| compound | symmetry | case | method | result |
|---|---|---|---|---|
| monoclinic Fe5CoNi2B8 | Pm | - | MACE-MPA-0 (machine-learned potential) | lowest Γ-point phonon frequency excluding acoustic modes (imaginary reported as negative) 123.6 cm⁻¹ |
| In2PSb | R3m | at 1 GPa | PBEsol | theoretical E_gap 0.00 eV |
| monoclinic platinum diphosphide (PtP2) | C2/c | - | PBEsol | heat of formation -0.63 eV atom⁻¹ |
| orthorhombic Ba2ScTaO6 | Pmm2 | - | MACE-MPA-0 (machine-learned potential) | lowest Γ-point phonon frequency excluding acoustic modes (imaginary reported as negative) -91.05 cm⁻¹ |